rev-vdW-DF2 gives SiH3SiH2(ads) on (CH3)3CN-precovered Mo(110) with a (CH3)3CN areal density of 2.9 × 10^14 cm⁻² (1.75 nm² of surface per periodic cell) (remark: this method missed its lab check on clean surfaces; an adsorbed state may be short-lived; the clean surface's cell may differ in width) a change in adsorption energy from the clean surface (positive if weaker) of 0.10 eV.
optB88-vdW//rev-vdW-DF2 predicts that H2 adsorbed on the Ru(10-15) surface with 2.4 preadsorbed Cp ligands per nm² (1.69 nm² of surface per periodic cell) (remark: the same calculation in rev-vdW-DF2 missed its lab check on clean surfaces; it may split as it lands; the search may have missed a lower arrangement of the layer; the clean surface's cell may differ in width) has a change in adsorption energy from the clean surface (positive if weaker) of 0.07 eV.